Formula & Space group & System & Functional & Remark & Result \\
\hline
ordered SrRu$_{2}$SiAs$_{0.5}$P$_{0.5}$ & #38 & - & rev-vdW-DF2 & - & volume 18.3 Å³ per atom \\
ordered Pt$_{3}$In$_{0.5}$Al$_{0.5}$ & #123 & - & r2SCAN & - & calculated band gap 0.00 eV \\
ordered Hf$_{0.5}$Zr$_{0.5}$S$_{1.5}$Te$_{0.5}$ & #8 & -0.75% isotropic strain within the (100) plane & rVV10 & - & lowest optical phonon at the zone centre (negative if imaginary) 60.83 cm⁻¹ \\
Ga5P4Sb & I-4 & - & r2SCAN+D4 & - & formation energy -0.43 eV per atom \\
Sn$_{3}$Mg$_{3}$S$_{5}$Te & #156 & - & r2SCAN & without LO-TO splitting & highest zone-center phonon 372 cm⁻¹ \\
NaTlCdSe$_{2}$ & #12 & - & r2SCAN & - & lowest optical phonon at the zone centre (negative if imaginary) 29.25 cm⁻¹ \\
Si$_{5}$C & #187 & -1% strain applied along the [1$\bar{1}$00] axis & PET-OMAD-S (machine-learned potential) & - & lowest optical phonon at the zone centre (negative if imaginary) 63.25 cm⁻¹ \\
Au$_{2}$Te$_{2}$S & #12 & - & r2SCAN+SOC & - & density of states within about 0.2 eV of the Fermi level 0.238 states/eV per atom \\